Calculated properties

| Formula | Symmetry | Case | Functional | Remark | Result | experiment |
|---|---|---|---|---|---|---|
| Ti4C3O | Cmmm | substitutional germanium impurity at the carbon site (Ge_C) (site 2 of 2), sublattice concentration 1/12 | LDA | doubtful: it includes the strain energy of another functional's geometry | ΔE_sub 3.74 eV | - |
| InTlF3 | C2/m | (010)-oriented surface, 6.5 Å thick layer | HISS | - | electron affinity (EA) 2.90 eV | - |
| Cd4BeS5 | I-4 | - | r2SCAN | - | ΔH_f -0.86 eV per atom | - |
| PbAgNa2Cl6 | R3 | substitutional sulfur impurity at the chlorine site (S_Cl) (site 2 of 2), sublattice concentration 1/24 | r2SCAN+SOC | - | density of states within about 0.4 eV of the Fermi energy 0.273 states/eV per atom | - |
| VTiC | I-4m2 | neutral carbon monovacancy (v_C) (next to 4 Ti and 2 V), 30-atom host supercell, chemical potentials taken from the elemental phases | HSE06 | doubtful: it includes the strain energy of another functional's geometry | formation enthalpy 2.80 eV | - |
| Ga4ZnMgO8 | C2/m | neutral antisite magnesium on the gallium sublattice (Mg_Ga) (4-fold site), supercell size: 28 atoms | r2SCAN | - | calculated largest E_g near the Fermi energy 2.511 eV; calculated gap between the highest occupied and lowest unoccupied levels 0.000 eV | undoped Zn0.5Mg0.5Ga2O4 (alloy, spinel, Fd-3m): optical gap 4.75 eV (single crystal, pseudo-direct, optical absorption) |
| Ir2Ti3Ge3 | P-62m | - | HSE06 | doubtful: it includes the strain energy of another functional's geometry | ΔH_f -0.73 eV per atom | - |
| BiGaSe3 | P21/m | (010) surface, 15.6 Å film | EV93 | doubtful: the cells may differ in a second way, such as a distortion that only some of them made, so their differences needn't come from the stated change | electron affinity (EA) 3.68 eV | - |